Relaxed structures from a DFT study of interstitial Ag at the Cd core of the Frank partial of interstitial type in CdTe (F-43m)

They can include metastable forms and reference structures, such as a clean host or a free molecule. Learned potentials proposed many of the starting structures, and made any amorphous part.

The defect in the dipole's cell (AgCd312Te312, charge +1), relaxed in r2SCAN:
625
Lattice="24.1519 -24.6526 0.0031 23.9229 24.6526 -0.1369 0 0 18.5481" pbc="T T T"
Te 33.537 3.333 -0.09
Cd 28.031 4.239 -0.058
Te 41.406 5.064 -0.124
Te 19.866 7.138 -0.057
Te 28.042 7.092 -0.085
Cd 22.589 8.011 -0.073
Cd 38.518 9.315 -0.133
Te 22.676 10.863 -0.092
Cd 17.413 12.19 -0.072
Te 27.928 -15.616 -0.029
Cd 30.619 -14.764 -0.023
Te 14.685 -12.508 0.007
Te 30.63 -11.946 -0.027
Te 22.634 -11.829 -0.028
Cd 33.399 -11.35 -0.027
Cd 17.259 -11.249 -0.011
Cd 25.303 -10.853 -0.031
Te 33.358 -8.494 -0.03
Te 17.36 -8.407 -0.009
Cd 12.053 -8.161 0.019
Te 25.337 -8.013 -0.031
Cd 36.136 -7.965 -0.022
Cd 19.937 -7.162 -0.023
Cd 28.039 -7.116 -0.031
Te 12.225 -5.336 0.047
Cd 6.768 -5.106 0.009
Te 36.071 -5.076 0.012
Te 19.965 -4.302 -0.021
Te 28.096 -4.264 -0.029
Cd 30.834 -3.448 -0.023
Cd 22.639 -3.307 -0.027
Te 6.72 -2.287 -0.005
Te 30.827 -0.554 0.002
Te 22.62 -0.449 -0.032
Cd 17.057 0.314 -0.028
Cd 33.537 0.294 -0.029
Cd 25.338 0.461 -0.025
Te 17.019 3.328 0.023
Te 25.315 3.314 -0.047
Cd 19.746 4.255 -0.031
Cd 35.855 5.247 0.037
Te 11.858 8.559 0.026
Cd 14.696 8.775 -0.025
Te 14.636 11.646 -0.041
Cd 11.825 5.8 0.296
Cd 37.885 1.91 1.283
Te 8.083 1.555 2.004
Te 43.154 -2.366 2.12
Cd 40.533 -1.446 2.094
Cd 13.673 -1.031 2.094
Cd 45.516 2.395 2.135
Cd 24.133 23.221 2.144
Te 40.24 -5.796 2.18
Cd 43.005 -5.176 2.17
Te 16.006 -4.679 2.237
Cd 8.065 -1.243 2.222
Te 40.453 1.357 2.2
Cd 5.382 2.392 2.174
Te 12.863 4.112 2.236
Cd 39.965 5.788 2.179
Te 23.961 7.078 2.248
Te 32.106 7.19 2.207
Cd 26.661 8.02 2.235
Cd 34.533 8.734 2.203
Te 26.729 10.867 2.213
Te 18.644 11.078 2.246
Te 34.677 11.565 2.193
Cd 21.374 11.863 2.228
Cd 29.393 11.894 2.2
Te 21.413 14.7 2.202
Te 29.459 14.745 2.185
Cd 24.105 15.598 2.193
Cd 16.088 16.033 2.218
Cd 32.042 15.962 2.183
Te 24.109 18.431 2.169
Cd 26.763 19.411 2.173
Te 24.218 -23.261 2.27
Te 21.397 -19.445 2.297
Cd 24.024 -18.422 2.289
Te 16.015 -16.059 2.319
Te 31.926 -15.75 2.283
Te 23.963 -15.598 2.289
Cd 18.622 -14.899 2.301
Cd 26.622 -14.633 2.284
Te 34.688 -12.35 2.316
Te 18.657 -12.069 2.303
Te 26.634 -11.804 2.289
Cd 13.291 -11.741 2.335
Cd 21.27 -10.926 2.292
Cd 29.336 -10.933 2.289
Te 37.431 -9.049 2.291
Te 21.312 -8.079 2.292
Te 29.366 -8.096 2.289
Cd 15.945 -7.535 2.279
Cd 32.117 -7.367 2.286
Cd 23.982 -7.082 2.291
Te 8.227 -5.862 2.301
Te 32.147 -4.492 2.294
Te 24.029 -4.231 2.286
Cd 18.561 -3.395 2.299
Cd 26.733 -3.317 2.293
Te 2.846 -2.406 2.31
Te 34.941 -0.878 2.311
Te 18.507 -0.509 2.297
Te 26.75 -0.46 2.293
Cd 29.469 0.437 2.33
Cd 21.209 0.473 2.282
Te 21.168 3.335 2.286
Te 29.457 3.303 2.258
Cd 23.904 4.226 2.274
Cd 32.138 4.303 2.323
Te 37.409 4.514 2.265
Cd 15.65 4.592 2.266
Te 5.053 5.205 2.266
Cd 7.699 6.095 2.274
Te 15.84 7.511 2.28
Cd 18.593 8.219 2.262
Cd 13.343 12.736 2.279
Te 13.427 -8.906 2.359
Cd 10.802 -4.6 2.361
Cd 34.927 -3.831 2.351
Cd 10.54 9.477 2.377
Te 10.879 -1.762 2.455
Cd 37.047 0.019 4.086
Te 39.026 -2.058 4.376
Cd 11.782 5.474 4.444
Cd 25.52 -22.243 4.543
Cd 38.912 -4.857 4.509
Cd 44.406 -1.422 4.456
Te 4.015 1.438 4.475
Te 44.286 1.387 4.452
Cd 8.976 2.361 4.534
Te 41.394 5.087 4.496
Te 28.046 7.089 4.55
Te 35.966 7.927 4.483
Cd 30.715 8.113 4.534
Cd 38.499 9.289 4.503
Te 22.682 10.863 4.545
Te 30.764 10.983 4.518
Cd 25.374 11.798 4.532
Cd 33.285 12.346 4.52
Te 25.431 14.64 4.51
Te 17.371 14.997 4.537
Cd 28.093 15.639 4.504
Cd 20.12 15.69 4.522
Te 20.134 18.511 4.493
Te 28.112 18.479 4.481
Cd 22.816 19.408 4.489
Te 22.876 22.238 4.464
Te 25.306 -19.419 4.598
Cd 20.094 -18.519 4.622
Cd 27.944 -18.443 4.59
Te 20.011 -15.711 4.622
Te 27.923 -15.623 4.596
Cd 30.609 -14.766 4.583
Cd 22.643 -14.652 4.612
Te 14.699 -12.529 4.638
Te 30.627 -11.947 4.605
Te 22.635 -11.822 4.614
Cd 33.388 -11.316 4.632
Cd 17.255 -11.23 4.612
Cd 25.306 -10.849 4.61
Te 9.501 -9.472 4.65
Te 33.355 -8.472 4.613
Te 17.342 -8.385 4.596
Te 25.343 -8.009 4.61
Cd 36.137 -7.959 4.614
Cd 19.933 -7.176 4.61
Cd 28.045 -7.11 4.61
Cd 6.801 -5.076 4.598
Te 36.086 -5.075 4.65
Te 19.974 -4.315 4.598
Te 28.104 -4.258 4.612
Cd 14.692 -3.932 4.629
Cd 30.843 -3.44 4.614
Cd 22.645 -3.307 4.601
Te 6.84 -2.246 4.565
Cd 4.156 -1.38 4.599
Te 22.63 -0.45 4.594
Te 30.874 -0.546 4.637
Cd 33.593 0.343 4.607
Cd 17.106 0.412 4.623
Cd 25.345 0.46 4.609
Cd 41.649 2.303 4.606
Te 25.322 3.313 4.589
Te 33.575 3.314 4.586
Te 16.973 3.367 4.585
Cd 28.04 4.235 4.579
Cd 19.727 4.255 4.595
Cd 35.862 5.083 4.608
Te 8.975 5.166 4.598
Te 19.865 7.138 4.582
Cd 22.59 8.011 4.568
Te 11.841 8.319 4.629
Cd 14.648 8.74 4.584
Te 14.599 11.607 4.598
Cd 17.379 12.161 4.56
Cd 12.029 -8.112 4.678
Te 14.589 -1.074 4.682
Te 12.139 -5.279 4.75
Te 11.719 1.763 4.936
Cd 11.553 -1.096 5.082
Cd 37.729 2.009 5.724
Cd 40.497 -1.394 6.681
Te 40.238 -5.815 6.823
Cd 42.991 -5.161 6.811
Te 43.114 -2.352 6.764
Te 7.68 1.396 6.797
Cd 45.569 2.379 6.753
Cd 39.966 5.788 6.814
Te 32.106 7.182 6.846
Cd 34.556 8.687 6.808
Te 34.688 11.527 6.822
Cd 29.391 11.89 6.838
Te 21.415 14.694 6.839
Te 29.45 14.742 6.825
Cd 24.106 15.598 6.826
Cd 32.024 15.976 6.828
Te 24.125 18.431 6.801
Cd 26.782 19.415 6.797
Cd 24.163 23.239 6.765
Te 24.288 -23.242 6.883
Te 21.402 -19.46 6.932
Te 29.208 -19.402 6.921
Cd 24.023 -18.428 6.914
Te 31.908 -15.71 6.915
Te 23.972 -15.603 6.925
Cd 18.608 -14.883 6.934
Cd 26.633 -14.644 6.922
Te 34.691 -12.395 6.927
Te 18.646 -12.053 6.934
Te 26.635 -11.813 6.926
Cd 21.265 -10.922 6.933
Cd 29.335 -10.944 6.926
Te 37.424 -9.054 6.928
Te 21.307 -8.076 6.931
Te 29.365 -8.105 6.927
Cd 15.974 -7.601 6.944
Cd 32.112 -7.362 6.935
Cd 23.977 -7.078 6.926
Te 16.092 -4.751 6.93
Te 32.145 -4.493 6.934
Te 24.021 -4.227 6.925
Cd 18.607 -3.381 6.917
Cd 26.728 -3.316 6.929
Te 2.878 -2.398 6.902
Te 18.55 -0.503 6.918
Te 26.753 -0.46 6.929
Cd 21.237 0.479 6.912
Te 40.315 1.393 6.869
Cd 5.076 2.442 6.875
Te 21.161 3.34 6.913
Te 29.443 3.298 6.9
Cd 23.897 4.228 6.903
Cd 32.132 4.284 6.889
Te 37.406 4.529 6.892
Cd 7.716 6.151 6.905
Te 23.966 7.079 6.885
Te 15.815 7.496 6.917
Cd 26.668 8.017 6.87
Cd 18.587 8.216 6.899
Cd 10.54 9.412 6.919
Te 26.728 10.865 6.85
Te 18.636 11.073 6.88
Cd 21.37 11.856 6.862
Cd 13.337 12.734 6.921
Cd 16.083 16.018 6.856
Te 16.01 -16.054 6.958
Cd 13.293 -11.767 6.955
Te 13.44 -8.935 6.971
Te 8.165 -5.849 6.951
Cd 34.926 -3.836 6.985
Cd 8.083 -1.416 6.951
Te 34.911 -0.886 6.963
Cd 29.478 0.433 6.954
Cd 15.91 4.544 6.975
Cd 10.695 -4.523 7.084
Te 12.983 4.725 7.1
Te 10.757 -1.754 7.599
Te 12.021 2.141 7.643
Cd 37.073 0.018 8.643
Te 14.54 -0.91 8.82
Cd 9.222 2.522 8.802
Te 39.036 -2.062 8.996
Cd 38.91 -4.854 9.143
Cd 44.417 -1.423 9.079
Te 44.309 1.386 9.068
Te 41.401 5.071 9.125
Te 35.965 7.915 9.121
Cd 38.487 9.292 9.139
Cd 33.294 12.329 9.141
Te 25.418 14.633 9.149
Cd 28.078 15.627 9.142
Te 20.144 18.528 9.124
Te 28.079 18.464 9.13
Cd 22.829 19.417 9.116
Te 22.895 22.246 9.082
Cd 25.459 -22.23 9.243
Te 25.291 -19.407 9.241
Cd 20.09 -18.519 9.25
Cd 27.929 -18.435 9.241
Te 20.008 -15.709 9.248
Te 27.928 -15.617 9.246
Cd 22.642 -14.659 9.242
Te 30.629 -11.947 9.247
Te 22.636 -11.827 9.247
Cd 33.398 -11.351 9.247
Cd 25.305 -10.851 9.243
Te 33.357 -8.496 9.244
Te 25.34 -8.011 9.243
Cd 28.042 -7.111 9.243
Te 28.104 -4.26 9.245
Cd 14.666 -3.754 9.158
Cd 30.842 -3.433 9.249
Cd 22.639 -3.307 9.246
Te 22.622 -0.45 9.241
Cd 17.056 0.313 9.245
Cd 33.589 0.358 9.244
Cd 25.342 0.458 9.246
Te 3.938 1.426 9.226
Cd 41.661 2.275 9.188
Te 25.309 3.311 9.223
Te 33.55 3.32 9.204
Cd 28.027 4.232 9.213
Cd 19.746 4.255 9.242
Cd 35.85 5.065 9.228
Te 9.057 5.261 9.215
Te 19.865 7.138 9.217
Te 28.046 7.087 9.188
Cd 22.588 8.011 9.201
Cd 30.718 8.11 9.164
Cd 14.695 8.774 9.249
Te 22.675 10.862 9.183
Te 30.765 10.98 9.154
Te 14.635 11.644 9.233
Cd 25.368 11.791 9.168
Cd 17.414 12.186 9.203
Te 17.388 15.017 9.176
Cd 20.135 15.709 9.156
Cd 30.618 -14.765 9.251
Te 14.685 -12.524 9.283
Cd 17.253 -11.255 9.263
Te 9.508 -9.487 9.272
Te 17.359 -8.411 9.265
Cd 12.054 -8.164 9.297
Cd 36.134 -7.959 9.252
Cd 19.936 -7.164 9.251
Te 12.226 -5.338 9.322
Cd 6.765 -5.103 9.284
Te 36.084 -5.078 9.288
Te 19.965 -4.303 9.253
Te 6.719 -2.285 9.27
Cd 4.059 -1.393 9.256
Te 30.869 -0.543 9.275
Te 17.019 3.327 9.297
Te 11.857 8.558 9.3
Cd 11.825 5.799 9.57
Cd 37.732 1.99 10.307
Cd 40.501 -1.377 11.293
Te 8.084 1.555 11.278
Cd 42.996 -5.154 11.444
Te 43.118 -2.346 11.39
Cd 13.674 -1.031 11.368
Cd 5.383 2.392 11.445
Cd 45.511 2.39 11.399
Cd 39.958 5.776 11.429
Cd 34.557 8.692 11.436
Te 24.108 18.431 11.443
Cd 26.761 19.411 11.448
Cd 24.132 23.221 11.42
Te 24.216 -23.261 11.542
Te 40.241 -5.808 11.461
Te 16.006 -4.682 11.511
Cd 8.066 -1.242 11.496
Te 40.326 1.405 11.482
Te 29.431 3.297 11.536
Te 12.863 4.112 11.51
Cd 23.902 4.225 11.545
Cd 32.116 4.284 11.5
Te 37.405 4.503 11.512
Cd 15.65 4.591 11.54
Te 5.053 5.204 11.54
Cd 7.699 6.094 11.548
Te 23.961 7.076 11.521
Te 32.106 7.182 11.483
Cd 26.662 8.016 11.503
Cd 18.593 8.219 11.537
Te 26.729 10.865 11.485
Te 18.644 11.078 11.523
Te 34.688 11.532 11.46
Cd 21.373 11.863 11.504
Cd 29.391 11.893 11.469
Te 21.412 14.701 11.479
Te 29.457 14.745 11.458
Cd 24.103 15.599 11.467
Cd 16.087 16.026 11.495
Cd 32.04 15.963 11.454
Te 21.392 -19.448 11.571
Cd 24.018 -18.424 11.563
Te 16.013 -16.067 11.584
Te 31.925 -15.751 11.558
Te 23.962 -15.599 11.565
Cd 18.615 -14.902 11.571
Cd 26.62 -14.635 11.559
Te 34.687 -12.352 11.59
Te 18.655 -12.071 11.576
Cd 13.291 -11.753 11.607
Te 26.633 -11.806 11.564
Cd 21.268 -10.927 11.565
Cd 29.334 -10.935 11.563
Te 37.429 -9.051 11.564
Te 13.429 -8.916 11.634
Te 21.311 -8.081 11.566
Te 29.363 -8.099 11.563
Cd 15.945 -7.539 11.552
Cd 32.114 -7.368 11.558
Cd 23.98 -7.084 11.563
Te 8.226 -5.861 11.575
Cd 10.802 -4.6 11.635
Te 32.143 -4.496 11.567
Te 24.027 -4.234 11.559
Cd 34.923 -3.832 11.618
Cd 18.56 -3.397 11.572
Cd 26.731 -3.319 11.562
Te 2.845 -2.406 11.585
Te 34.905 -0.883 11.607
Te 18.507 -0.511 11.57
Te 26.752 -0.464 11.564
Cd 29.475 0.432 11.586
Cd 21.208 0.471 11.554
Te 21.166 3.333 11.56
Te 15.841 7.51 11.555
Cd 13.342 12.734 11.552
Te 10.879 -1.762 11.729
Cd 10.539 9.476 11.651
Cd 37.071 0.021 13.263
Te 39.042 -2.047 13.62
Cd 44.397 -1.423 13.716
Te 4.018 1.438 13.748
Te 44.296 1.386 13.726
Cd 11.783 5.474 13.718
Te 35.967 7.898 13.748
Te 22.868 22.237 13.737
Cd 25.523 -22.242 13.81
Cd 38.913 -4.841 13.775
Te 6.84 -2.245 13.839
Cd 41.65 2.273 13.811
Cd 8.977 2.361 13.808
Te 33.527 3.296 13.825
Cd 35.793 5.048 13.794
Te 41.385 5.071 13.756
Te 28.042 7.089 13.823
Cd 22.59 8.009 13.841
Cd 30.709 8.117 13.789
Cd 38.499 9.272 13.766
Te 22.683 10.862 13.819
Te 30.762 10.986 13.789
Cd 25.374 11.797 13.804
Cd 17.379 12.164 13.837
Cd 33.288 12.34 13.772
Te 25.431 14.639 13.783
Te 17.371 15 13.817
Cd 28.093 15.638 13.776
Cd 20.117 15.701 13.796
Te 20.128 18.523 13.766
Te 28.112 18.478 13.755
Cd 22.814 19.407 13.763
Te 25.306 -19.418 13.871
Cd 20.08 -18.523 13.892
Cd 27.943 -18.444 13.863
Te 20.004 -15.713 13.894
Te 27.924 -15.623 13.871
Cd 30.609 -14.766 13.857
Cd 22.637 -14.656 13.885
Te 14.699 -12.544 13.913
Te 30.628 -11.947 13.879
Te 22.632 -11.825 13.887
Cd 33.389 -11.316 13.905
Cd 17.252 -11.236 13.885
Cd 25.302 -10.853 13.884
Te 9.502 -9.477 13.917
Te 33.356 -8.471 13.885
Te 17.34 -8.39 13.871
Cd 12.028 -8.114 13.948
Te 25.339 -8.012 13.884
Cd 36.138 -7.956 13.885
Cd 19.931 -7.179 13.884
Cd 28.041 -7.115 13.884
Cd 6.8 -5.075 13.871
Te 36.088 -5.073 13.919
Te 19.973 -4.318 13.872
Te 28.097 -4.263 13.884
Cd 14.692 -3.934 13.902
Cd 30.834 -3.443 13.881
Cd 22.643 -3.31 13.874
Cd 4.157 -1.38 13.873
Te 30.855 -0.552 13.916
Te 22.627 -0.453 13.866
Cd 33.577 0.322 13.881
Cd 17.106 0.411 13.896
Cd 25.342 0.458 13.875
Te 25.314 3.311 13.865
Te 16.973 3.367 13.859
Cd 28.029 4.235 13.854
Cd 19.727 4.254 13.869
Te 8.976 5.167 13.872
Te 19.865 7.137 13.857
Te 11.842 8.319 13.903
Cd 14.648 8.741 13.858
Te 14.6 11.608 13.872
Te 12.139 -5.281 14.023
Te 14.589 -1.076 13.955
Te 11.72 1.763 14.21
Cd 11.553 -1.096 14.355
Cd 37.703 1.995 14.939
Cd 40.499 -1.336 15.905
Te 43.1 -2.338 16.035
Cd 45.586 2.382 16.014
Cd 34.535 8.698 16.034
Cd 24.162 23.238 16.033
Te 40.229 -5.798 16.101
Cd 42.985 -5.149 16.083
Te 7.681 1.396 16.072
Te 40.3 1.441 16.114
Cd 5.076 2.442 16.148
Cd 32.121 4.303 16.108
Te 37.342 4.565 16.138
Cd 40.009 5.748 16.099
Te 32.094 7.192 16.114
Cd 26.665 8.019 16.141
Te 26.728 10.866 16.124
Te 34.683 11.535 16.087
Cd 21.371 11.857 16.134
Cd 29.391 11.891 16.109
Te 21.415 14.696 16.109
Te 29.451 14.742 16.099
Cd 24.108 15.597 16.099
Cd 16.081 16.031 16.132
Cd 32.025 15.974 16.094
Te 24.127 18.43 16.074
Cd 26.784 19.415 16.071
Te 24.301 -23.242 16.155
Te 21.399 -19.458 16.201
Te 29.209 -19.401 16.194
Cd 24.021 -18.429 16.187
Te 15.997 -16.088 16.23
Te 31.909 -15.709 16.189
Te 23.97 -15.604 16.198
Cd 18.594 -14.897 16.204
Cd 26.632 -14.646 16.195
Te 34.693 -12.393 16.201
Te 18.64 -12.064 16.208
Cd 13.293 -11.766 16.221
Te 26.633 -11.815 16.2
Cd 21.259 -10.929 16.206
Cd 29.333 -10.947 16.2
Te 37.425 -9.051 16.2
Te 13.439 -8.935 16.242
Te 21.303 -8.081 16.205
Te 29.362 -8.108 16.201
Cd 15.973 -7.601 16.217
Cd 32.11 -7.369 16.206
Cd 23.973 -7.082 16.2
Te 8.166 -5.851 16.222
Te 16.092 -4.751 16.204
Te 32.133 -4.498 16.205
Te 24.017 -4.231 16.199
Cd 34.912 -3.849 16.247
Cd 18.606 -3.382 16.19
Cd 26.723 -3.319 16.201
Te 2.877 -2.399 16.175
Cd 8.084 -1.416 16.225
Te 18.549 -0.504 16.192
Te 26.738 -0.463 16.203
Cd 29.456 0.435 16.217
Cd 21.236 0.478 16.185
Te 21.16 3.339 16.188
Te 29.44 3.301 16.176
Cd 23.897 4.227 16.18
Cd 15.91 4.544 16.249
Cd 7.717 6.152 16.179
Te 23.965 7.078 16.159
Te 15.816 7.497 16.191
Cd 18.587 8.216 16.173
Cd 10.541 9.414 16.193
Te 18.637 11.073 16.155
Cd 13.338 12.735 16.194
Te 34.913 -0.898 16.263
Cd 10.695 -4.523 16.356
Te 12.983 4.725 16.374
Te 10.758 -1.754 16.873
Te 12.021 2.142 16.918
Ag 36.197 2.425 17.727
Cd 37.098 -0.133 18.035
Te 14.54 -0.909 18.094
Cd 9.222 2.522 18.076
Te 39.106 -2.051 18.284
Cd 44.421 -1.425 18.342
Te 44.34 1.385 18.337
Cd 38.881 -4.863 18.416
Cd 14.666 -3.753 18.431
Cd 41.702 2.275 18.402
Te 35.936 8.027 18.398
Cd 30.709 8.115 18.437
Te 30.764 10.982 18.428
Cd 25.369 11.792 18.442
Cd 33.29 12.334 18.408
Te 25.42 14.634 18.422
Te 17.388 15.023 18.449
Cd 28.08 15.627 18.417
Cd 20.137 15.707 18.426
Te 20.146 18.528 18.389
Te 28.08 18.464 18.403
Cd 22.832 19.415 18.388
Te 22.897 22.244 18.352
Cd 25.462 -22.229 18.519
Te 25.291 -19.407 18.513
Cd 20.1 -18.517 18.522
Cd 27.93 -18.435 18.514
Te 20.003 -15.709 18.519
Cd 22.64 -14.66 18.515
Te 9.506 -9.482 18.543
Cd 4.06 -1.394 18.528
Te 3.94 1.425 18.5
Te 9.057 5.261 18.489
